First-principles data

r2SCAN+rVV10//rev-vdW-DF2 gives adsorbed CHOH on Mo(110) with preadsorbed N(CH3)2 at 2.7 per nm² (1.12 nm² cell) (remark: the same calculation in rev-vdW-DF2 missed its lab check on clean surfaces; an adsorbed state may be short-lived) a change in adsorption energy relative to the clean surface (positive = weaker binding) of -0.03 eV.
rev-vdW-DF2 predicts that HCHO adsorbed on Ru(0001) precovered with 1.3 dmbd per nm² (1.59 nm² cell, dmbd: 2,3-dimethylbutadiene) (remark: this method missed its lab check on clean surfaces; the clean surface's cell may differ in width) has a change in adsorption energy relative to the clean surface (positive = weaker binding) of -0.08 eV.
optB88-vdW//rev-vdW-DF2 gives CH3CH(CH2)CH3 adsorbed on Al-terminated θ-CuAl2(001) precovered with 2.7 (Cp) per nm² (1.83 nm² cell) (remark: the same calculation in rev-vdW-DF2 missed its lab check on clean surfaces; the layer rearranges into a higher form than its reference, and a lower one may exist; the clean surface's cell may differ in width) a change in adsorption energy relative to the clean surface (positive = weaker binding) of 0.78 eV.
RPBE//rev-vdW-DF2 predicts that OH adsorbed on the (111) surface of Ir precovered with 2.5 Me-amd per nm² (1.61 nm² cell, Me-amd: N,N'-dimethylacetamidinate) (remark: the same calculation in rev-vdW-DF2 missed its lab check on clean surfaces; the clean surface's cell may differ in width) has a change in adsorption energy relative to the clean surface (positive = weaker binding) of -0.14 eV.
optB88-vdW//rev-vdW-DF2 predicts that Rh(acac)(cod) adsorbed on Rh(111) precovered with 11.4 Al per nm² (1.57 nm² cell, acac: acetylacetonate, cod: 1,5-cyclooctadiene) (remark: the same calculation in rev-vdW-DF2 missed its lab check on clean surfaces; a bond is so stretched that an adsorbate may be little more than its pieces; the layer has a lower arrangement that the search missed; the search may have missed a lower arrangement of the layer; it binds differently on the clean surface) has a change in adsorption energy relative to the clean surface (positive = weaker binding) of -1.68 eV.
optB88-vdW//rev-vdW-DF2 predicts that SiH3CH3 adsorbed on the Br-precovered Si-terminated C54-TiSi2(111) surface (8.8 Br/nm²) (1.36 nm² cell) (remark: the same calculation in rev-vdW-DF2 missed its lab check on clean surfaces; the surface itself rearranges; an adsorbed state may be short-lived; the layer has a lower arrangement that the search missed; the search may have missed a lower arrangement of the layer; may include a further rebuilding of the surface; the layer is metastable; it binds differently on the clean surface) has a change in adsorption energy relative to the clean surface (positive = weaker binding) of 0.06 eV.